gas-phase reaction HfCp2Cl2 + HOSiH2OSiH2OH → Hf(OSiH2OSiH2OH)CpCl2 + CpH, path: direct proton transfer from the second OH; second reactant: a molecular model of a pair of neighbouring silanols; surface modeled: silica by ωB97M-V//ωB97X-D3(BJ) (remark: not checked against measurements; part of the path wasn't followed, so the barrier may be higher; a far lower saddle may exist) => 298 K enthalpy of the transition structure for elementary step 1 of 2 on the singlet PES relative to infinitely separated reactants 35.6 kJ mol⁻¹
a-InGaZnO4, Ga atom (bonded to 4 O; 3.87 Å from the defect) at interstitial H (charge -1; as H on metal; nearest metals Zn at 1.7 Å, In at 1.9 Å, Zn at 2.7 Å, In at 2.9 Å and Ga at 3.3 Å) by HSE06 on r2SCAN geometries (remark: such values missed their lab check; a learned potential made the glass; usually not the lowest form at this charge; includes a lasting rearrangement of the glass) => ⁷¹Ga quadrupole coupling C_Q (eQV_zz/h) 21.6 MHz
α-cristobalite SiO2(101) with 4.9 single silanols per nm², etch step (*O)3Si(CH3) + H(g) → (*O)3Si(CH2•) + H2(g) (H• taking H), 1.63 nm² cell by transition-state theory on HSE06-D3(BJ)//r2SCAN+rVV10 with a ωB97M-V cluster correction (remark: r2SCAN+rVV10 missed its lab check on barriers; semilocal DFT tends to lower or remove radicals' barriers) => log10 of the reaction rate per free site in s⁻¹ from the gas phase at 1 Torr and 25 °C -1.8, log10 of the reaction rate per free site in s⁻¹ from the gas phase at 1 Torr and 250 °C 1.2, log10 of the reaction rate per free site in s⁻¹ from the gas phase at 1 Torr and 600 °C 2.9
bare Ru(0001) surface, methoxo(methyl)bis(methylcyclopentadienyl)hafnium adsorbed on a full inhibitor layer of pyridine (bound by pyridine → pyridine*; 2.5 per nm²), 1.57 nm² cell, gas at 10 Pa by transition-state theory on rev-vdW-DF2//r2SCAN+rVV10 (remark: not checked against measurements; with estimated vibrations) => log10(equilibrium coverage) of the molecularly adsorbed species at 250 °C, as a fraction of sites and with reactions neglected -8.5
the first transition state in the aqueous cleavage of the Si-Cl bond of Si(SiH3)3-Cl (a cluster model of silicon after a halogen's etch) by acid hydrolysis with H3O⁺, 3 further explicit waters, etchant at 1 mol/L, associative path; at this point: Si-O forms by B3LYP-D4/C-PCM => Si–Cl_LG distance (LG: leaving group) 2.238 Å, magnitude of the unstable-mode frequency 54 1/cm, forming Si–O bond distance 2.451 Å, angle θ between the incipient bond and the bond to the leaving group (LG) 177 °
bare Co(0001), reaction Hf(NMe2)4 → C8H23HfN4* + H* (by C-H scission; Hf(NMe2)4 = tetrakis(dimethylamido)hafnium) at a full inhibitor layer of acetic acid (bound by AcOH → C2H3O2* + ½ H2; 6.8 per nm²), less one molecule per cell,, 1.47 nm² cell by rev-vdW-DF2//r2SCAN+rVV10 (remark: not checked against measurements; an unconfirmed saddle) => transition-state energy relative to the separated reactants 0.86 eV, energy barrier with respect to the adsorbed state 1.59 eV
a-In–Ga–Zn–O with cation ratio In:Ga:Zn = 1:1:2, In atom (neighbours O at 2.06, 2.08, 2.19 and 2.43 Å; nearest metal Zn at 3.11 Å; 2.04 Å from the defect) with the most spin in its sphere at an O vacancy (charge +1; the missing O was bonded to 1 In and 2 Zn; nearest metals Zn at 1.9 Å, In at 2.0 Å, Zn at 2.4 Å, Zn at 2.8 Å and In at 3.4 Å) by HSE06 on r2SCAN geometries (remark: not checked against measurements; a learned potential made the glass; this method's Ga and In couplings were 30 to 70% too small in two measured radicals; the isotropic part lacks core polarization; this form is never the stable one in HSE06) => isotropic hyperfine parameter a for In-115 2891 MHz, A_min(¹¹⁵In) (hyperfine principal value of smallest magnitude) 2811 MHz, ¹¹⁵In hyperfine coupling tensor principal component (intermediate in magnitude) 2817 MHz, largest-magnitude principal value of the ¹¹⁵In hyperfine tensor 3045 MHz
Si (No. 227), coherent (111) twin boundary, under 3% tensile strain along the plane's normal, counting the work against that constant stress by DFT (r2SCAN) => normal displacement across the fault (positive for expansion) 0.011 Å